compound  symmetry  case  functional  remark  result
GdNi4Cd2  I4/mcm  -  PBE+U  -  magnetization M 1.01 Bohr magnetons per atom
Hf3Zr4C2N5  I4mm  +0.8% biaxial strain in the (001) plane  PET-MAD-S 1.6 (machine-learned potential)  -  energy relative to the unstrained structure 2.521 meV/atom; average of the two in-plane principal stresses (tension taken as positive) 4.079 GPa
ordered InP₀.₅As₀.₅  P4̄m2, #115  +1% (001) biaxial strain  LDA  -  V/N 26.2 Å³/atom
Na9Ga4  Cmcm  -4.5% biaxial strain in the (001) plane  PBEsol  doubtful  energy relative to the unstrained structure 16.17 meV/atom